Calculated properties

K4AgCd3F12 (Im-3m, No. 229) / DFT (r2SCAN) / ΔEf -2.50 eV per atom
K3BiF8 (C2/c, No. 15) / DFT (r2SCAN) / ΔEf -2.63 eV per atom
SmErS2Br2 (Pmm2) / r2SCAN+rVV10 / ΔEf -2.28 eV per atom
BaCaRhIn2 (P4/mmm, No. 123) / DFT (r2SCAN) / ΔEf -0.52 eV per atom
Rb4NpO5 (I4, No. 79) / r2SCAN+U / ΔEf -2.25 eV per atom
LaCr2AmO6 (Pmc21) / r2SCAN+U / ΔEf -3.04 eV per atom
C17H8Fe2O5 (P-1, No. 2) / r2SCAN+rVV10 / ΔEf -0.20 eV per atom
SrCoZnGa2 (P4/mmm) / DFT (r2SCAN) / ΔEf -0.29 eV per atom
MnAgGa2 (P4/mmm, No. 123) / DFT (r2SCAN) / ΔEf -0.07 eV per atom
NiRhIn2 (P4/mmm, No. 123) / DFT (r2SCAN) / ΔEf -0.29 eV per atom
CoPuO4 (Cmmm, No. 65) / r2SCAN+U / ΔEf -2.28 eV per atom
Ca5Ni17Ge8 (Amm2, No. 38) / DFT (r2SCAN) / ΔEf -0.42 eV per atom